Formula; Symmetry; System; Method; Result
N1 Ru1 Ta1; P4/nmm, #129; C_N defect, 1-in-8 replacement; DFT-PBE; "a 3.035 angstrom; lattice constant c 7.931 angstrom; mean dopant-site bond length (CN = 6) 2.146 angstrom; relative change in volume per atom 0.134 %"
F1 K1 N2 W1; Pmmm, #47; O_F defect, 1-in-6 replacement; DFT (LDA); "a 3.900 angstrom; unit-cell edge length b 3.909 angstrom; lattice constant c 4.159 angstrom; mean dopant-site bond length (CN = 2) 1.884 angstrom; relative change in volume per atom -0.263 %"